BaSrNiWO$_6$ (F-43m); r2SCAN+U; average volume per atom 13 A^3/atom